{"formula": "In vacancy near the pseudomorphic In0.5Ga0.5As/InP(001) interface", "case": "8.1 Å into the In0.5Ga0.5As from interface 1, at a site bonded to 4 As", "xc": "r²SCAN", "remark": "one site in one model; one charge is only metastable; the defect moves or rebonds away from this site; not converged with the cell's size; the same calculation in HSE06 missed its lab check", "E_t − E_v (+3/+1), In0.5Ga0.5As [eV]": -0.19, "E_t − E_v (+2/+1), In0.5Ga0.5As [eV]": -0.39, "E_t − E_v (+1/0), In0.5Ga0.5As [eV]": 0.51, "E_t − E_v (+1/-2), In0.5Ga0.5As [eV]": 0.21}